With r²SCAN, we obtain for an O atom (bonded to 1 In and 3 Zn at 1.87 to 2.20 Å) in a-InGaZnO4 (sample 2, generated by quenching, no defect introduced) (remark: such values missed their lab check; a learned potential made the glass) a quadrupole coupling C_Q of ¹⁷O of -2.59 MHz and a field-gradient asymmetry η of 0.84. With optB88-vdW//r2SCAN+rVV10, we obtain for the reaction SiMe2(nOct)(NMe2) → C12H28NSi* + H* (by C-H scission; SiMe2(nOct)(NMe2) = (dimethylamino)dimethyl(octyl)silane) on bare Ru(0001) (1.57 nm² cell) (remark: r2SCAN+rVV10 missed its lab check on barriers; crowded by its periodic images) an activation barrier (from the adsorbed state) of 0.46 eV and a transition-state energy (relative to the separated reactants) of -1.59 eV. Calculations on the Li-Pb compound Li3Pb [Fm-3m] (DFT-r2SCAN optimised crystal structure) with r2SCAN with spin–orbit coupling + Boltzmann transport with a constant mean free path (remark: the same calculation in r2SCAN missed its lab check) yield an ordinary weak-field Hall coefficient at 295 K (negative if electron-like) of 3.21 ×10⁻¹⁰ m³/C. With r2SCAN on HSE06 geometries, we obtain for substitutional Te paired with a lattice vacancy in diamond cubic Si (charge -1, spin 1/2, about Cs symmetry, nucleus: Si with 4 Si at 2.36 to 2.41 Å, 2.41 Å from the atom with the most spin, mean of 2 alike) (remark: the isotropic part lacks core polarization) an isotropic ²⁹Si hyperfine coupling a of -41.7 MHz and an axial ²⁹Si hyperfine coupling b (A∥ = a + 2b) of -5.38 MHz. With HSE06 ΔSCF on r2SCAN+rVV10 geometries, we obtain for a Si atom (bonded to 3 C and N) of intact adsorbed SiMe3(NEt2) on dried non-crystalline SiO2 with strained, surface-exposed Si and free OH at an areal density of 1.4 nm⁻² (adsorption density 0.69 nm⁻²) (remark: not checked against measurements; one small patch, and a learned potential made the glass; the surface is metastable, as it has a lower form) a core-level Si 2p3/2 binding-energy shift (relative to Si bonded to N and 3 C in gaseous SiMe3(NEt2)) of 1.48 eV. With optB88-vdW on rev-vdW-DF2 geometries, we obtain for an ordered monolayer of the alcohol C12H26O (R-OH → RO* + H*, R = dodecyl, H* on a surface anion) on bare (-111) surface of the monoclinic polymorph of HfO2 (surface density 4.58 molecules per nm², 2 in each cell) (remark: not checked against measurements; protons moved, so the layer isn't quite the equation's product) a reaction energy per molecule (from the uncoated surface and the gas, negative if favourable) of -2.76 eV. Calculations on gaseous O2 (name: oxygen) with ωB97M-V//ωB97X-D3(BJ) (remark: the singlet is spin-contaminated, so the true gap is probably about twice this) yield an electronic energy of the singlet relative to the triplet of 0.54 eV. Calculations on an interstitial H atom in β-Si3N4 (M_tot = 0 μ_B at q = +1, M_tot = 1 μ_B at q = 0, metastable state at q = +1) with r²SCAN (remark: a lower electronic state was found; one charge is never the lowest (negative U); one vibration describes it poorly; such values missed their lab check) yield a Huang Rhys factor (charge +1, from the geometry of charge 0) of 12, an effective phonon energy (charge +1, along the +1/0 configuration coordinate) of 339 meV and an effective phonon energy (charge 0, along the +1/0 configuration coordinate) of 65 meV. Calculations on the reaction TiI4* + Al* → TiI3* + AlI* on Al-terminated γ-TiAl(110) with RPBE//rev-vdW-DF2 (remark: may include the slab's own magnetism; an adsorbed state has a lower form, perhaps behind a barrier; DFT didn't follow the whole path) yield an activation barrier from the separately adsorbed reactants of 0.20 eV. With ωB97X-D3(BJ), we obtain for the reactant complex of the gas-phase ligand exchange IrCp(CO)2 + AlH3 → IrH(CO)2 + AlH2Cp (S = 0) an entropy at 298 K and 1 bar relative to the separated reactants of -156.4 J/(mol K), a Ir-Al distance (additional bond between the two reactants) of 2.66 Å, a Ir-Al Mayer bond order (additional bond between the two reactants) of 0.46 and a total Hirshfeld charge on the first reactant's atoms of 0.42 e. Calculations on Ca2N [R-3m] (r2SCAN structure) with HSE (remark: without dispersion, so weakly bound layers or chains may lie too far apart) yield a mean Fermi velocity of 6.25 ×10⁵ m/s. With r²SCAN, we obtain for Ti-Si divacancy in titanium silicide TiSi [Pnma] (remark: not checked against measurements; uses lower magnetic states in which it wasn't relaxed) a migration volume (along b) of -4.2 Å³, a Vineyard attempt frequency (along b) of 150 THz and a magnitude of the saddle's imaginary frequency (along b) of 3.4 THz. Calculations on the gas-phase dissociative ionization e⁻ + Al(NH2) → Al⁺ + NH2 + 2 e⁻ with PBE0-D3(BJ)//ωB97X-D3(BJ) (remark: not checked against measurements) yield a thermochemical threshold energy at 0 K of 10.29 eV. Calculations on the aqueous oxidation of the Si-Si bond of SiH2(SiH3)-SiH3 (a cluster model of silicon) by H2O2 with NH3 (3 further explicit waters, etchant at 1 mol/L, its parts already together, an alternative to the lowest path found, one-step oxidation) with PBE0-D3(BJ)/SMD//B3LYP-D4 (remark: this method missed its lab check) yield a Gibbs energy barrier at 25 °C (largest rise from the reactants or any minimum reached first) of 80.0 kJ/mol. Calculations on Al-substituted GaAs (F-43m, Ga-site dopant fraction 6.25%, dopant concentration 1.4×10²¹ cm⁻³) (neutral dopants in a periodic supercell, undoped r2SCAN lattice parameters, without SOC) with TASK on r2SCAN geometries (remark: the same calculation in HSE06 missed its lab check) yield a calculated change in the band gap on doping (between the host-like band edges) of 0.117 eV. Calculations on an N atom (bonded to 2 H and N, and to Cu of the surface) of intact adsorbed MeNHNH2 on bare (111)-oriented copper surface (adsorption density 1.14 nm⁻²) with r2SCAN ΔSCF on r2SCAN+rVV10 geometries (remark: not checked against measurements) yield a core-level N 1s binding-energy shift (relative to N bonded to 2 H and N in gaseous MeNHNH2, after adding the adsorbate-free surface's work function) of 0.05 eV, an initial-state part of the N 1s shift (relative to N bonded to 2 H and N in gaseous MeNHNH2, after adding the adsorbate-free surface's work function) of 3.19 eV and a final-state (screening) part of the N 1s shift (relative to N bonded to 2 H and N in gaseous MeNHNH2, after adding the adsorbate-free surface's work function) of -3.14 eV. Calculations on a Cu-on-Zr substitution in monoclinic ZrO2 (charge 0, spin 1/2, about C1 symmetry, nucleus: O with 3 Zr at 2.08 to 2.18 Å and 1 O at 2.38 Å, 2.38 Å from the atom with the most spin) with HSE yield a net p spin on the atom (in its PAW sphere) of 0.146 electrons. With r2SCAN-D4//ωB97X-D3(BJ), we obtain for the protonolysis reaction Al(CH3)3 + HN(CH3)2 → Al(N(CH3)2)(CH3)2 + CH4 in the gas phase (remark: the same calculation in ωB97M-V missed its lab check on activation energies) an activation enthalpy at 298 K (from separated reactants, singlet path) of -11.7 kJ/mol. Calculations on the reaction CH* → C* + H* on Si-terminated PtSi(011) (axes b < a < c) with RPBE//rev-vdW-DF2 (remark: not checked against measurements; the surface itself rearranges) yield a reaction energy (each species adsorbed separately) of 0.64 eV. With HSE, we obtain for an interstitial H atom in C-type La2O3 (remark: this charge state isn't settled) a distance from the H atom to its nearest neighbour, O (charge +1) of 0.97 Å and a distance from the H atom to its nearest neighbour, La (charge -1) of 2.44 Å. With r2SCAN-D4//ωB97X-D3(BJ), we obtain for the gas-phase dissociative ionization e⁻ + BCl2(OSiMe3) → BCl2 + OSiMe3⁺ (rearranged) + 2 e⁻ (remark: not checked against measurements) a thermochemical threshold energy at 0 K of 12.28 eV. With r²SCAN, we obtain for an O atom (bonded to 3 Ga; 2.83 Å from the defect) at an O vacancy (charge 0; the missing O was bonded to 3 Ga; nearest metals Ga at 1.6 Å, Ga at 1.6 Å, Ga at 2.3 Å, Ga at 3.3 Å and Ga at 3.7 Å) in amorphous GaZnO_x (Ga/Zn = 5/1) (remark: not checked against measurements; a learned potential made the glass; with the core hole its sign may differ) an initial-state O 1s binding-energy shift (relative to its element's mean in the defect-free film) of 0.73 eV and an initial-state O 1s binding-energy shift (relative to the same atom without the defect) of 0.21 eV. With r²SCAN, we obtain for a free-standing 0.94 nm diameter [111] nanowire of TiN [Fm-3m] (54 atoms per repeat, as Ti27N27) (remark: this method missed its lab check on elements' work functions; magnetic here, unlike the bulk, perhaps spuriously) a work function of 3.43 eV. Calculations on an O atom (bonded to 2 In and 1 Ga at 1.85 to 2.18 Å) in amorphous InGaO_x (In/Ga = 3/1) (sample 1, generated by quenching, no defect introduced) with HSE06 on r2SCAN geometries (remark: such values missed their lab check; a learned potential made the glass) yield a quadrupole coupling C_Q of ¹⁷O of 5.74 MHz.